Simulation summary

β-gallium(III) oxide, complex of a N-on-O substitution and a N-on-O substitution, charge +1, spin 1/2, on the O site with 3 Ga at a mean 1.87 Å and the O site with 3 Ga at a mean 1.87 Å, about C2h symmetry, nucleus: Ga with 5 O at 1.90 to 2.08 Å and 1 N at 2.30 Å, 2.3 Å from the atom with the most spin, mean of 2 alike by r2SCAN on HSE06 geometries (remark: this charge is never the stable one; the isotropic part lacks core polarization; in a test radical the isotropic part was over 25% off the all-electron value) → gallium-69 contact hyperfine constant 72.6 MHz, b(⁶⁹Ga) (axial hf term, A∥ = a + 2b) 11.0 MHz
IGZO (space group P2/m), complex of a Hf-on-In substitution and a native O interstitial, Ga and Zn ordered in rows, charge +2, spin 1/2, on the In site with 6 O at a mean 2.19 Å, about Cs symmetry, nucleus: Ga with 5 O at 1.86 to 2.22 Å, 2.22 Å from the atom with the most spin by r2SCAN on HSE06 geometries (remark: the isotropic part lacks core polarization; in a test radical the isotropic part was over 25% off the all-electron value) → gallium-69 contact hyperfine constant 0.33 MHz, b(⁶⁹Ga) (axial hf term, A∥ = a + 2b) 0.39 MHz
wurtzite GaN (space group P63mc), vacancy of Ga next to interstitial H, charge -1, spin 1/2, about C1 symmetry, nucleus: Ga with 4 N at 1.94 to 1.95 Å, 4.74 Å from the atom with the most spin by HSE06 (remark: rough, as it's sensitive to the k-mesh; the isotropic part lacks core polarization) → gallium-69 contact hyperfine constant 5.24 MHz, b(⁶⁹Ga) (axial hf term, A∥ = a + 2b) 1.74 MHz
3C-gallium phosphide, O-on-P substitution, charge 0, spin 1/2, about C3v symmetry, nucleus: Ga with 1 O at 2.00 Å and 3 P at 2.36 to 2.40 Å, 3.74 Å from the atom with the most spin, mean of 3 alike by r2SCAN on HSE06 geometries (remark: the isotropic part lacks core polarization; in a test radical the isotropic part was over 25% off the all-electron value) → gallium-69 contact hyperfine constant 63.8 MHz, b(⁶⁹Ga) (axial hf term, A∥ = a + 2b) 5.46 MHz